Calculated properties

According to r2SCAN, CrB-type NbB (ε_biax = +3% in the (010) plane) has a longest Nb bond length in the first coordination shell of 2.548 Å and a lattice strain Δd/d0 of the (010) planes of -1.242 %.
According to r2SCAN, Ta3NbO6 [P-1] has a longest Nb bond length in the first coordination shell of 2.304 Å.
According to HSE06, monoclinic AlNbO4 (+0.75% axial strain in the [010] direction) has a longest Nb bond length in the first coordination shell of 2.301 Å and an average transverse strain of -0.192 %.
According to r2SCAN, triclinic Nb7 Ta4 [P-1, triclinic] (ε_biax = -0.5% in the (001) plane) has a longest Nb bond length in the first coordination shell of 2.894 Å and a lattice strain Δd/d0 of the (001) planes of 0.698 %.
At the r2SCAN level, orthorhombic Nb11 Ta1 [Immm, orthorhombic] shows a longest Nb bond length in the first coordination shell of 2.896 Å.
According to r2SCAN, monoclinic Al6 Nb1 [C2/m, monoclinic] (-0.8% axial strain in the [001] direction) has a longest Nb bond length in the first coordination shell of 2.860 Å and an average transverse strain of 0.190 %.
At the r2SCAN level, orthorhombic ordered Ta0.5Nb0.5Pd2 [Cmmm, orthorhombic] (ε_biax = -1% in the (001) plane) shows a longest Nb bond length in the first coordination shell of 2.806 Å and a lattice strain Δd/d0 of the (001) planes of 0.688 %.
According to r2SCAN, monoclinic Mo8 Nb1 W2 [C2/m, monoclinic] (ε_biax = -0.8% in the (010) plane) has a longest Nb bond length in the first coordination shell of 2.760 Å and a lattice strain Δd/d0 of the (010) planes of 0.516 %.
At the r2SCAN level, monoclinic NbTe2 [C2/m] (+1.5% uniaxial strain along [010]) shows a longest Nb bond length in the first coordination shell of 2.930 Å and an average transverse strain of -0.438 %.
According to r2SCAN, orthorhombic B3 Nb1 Ta1 [Amm2, orthorhombic] has a longest Nb bond length in the first coordination shell of 2.559 Å.
At the r2SCAN level, monoclinic Nb2 V9 [C2/m, monoclinic] (under 12 GPa pressure) shows a longest Nb bond length in the first coordination shell of 2.628 Å and a volumetric strain of -5.615 %.
At the r2SCAN level, TiHf2NbO8 [Cm] (-1.2% uniaxial strain along [001]) shows a longest Nb bond length in the first coordination shell of 2.046 Å and an average transverse strain of 0.453 %.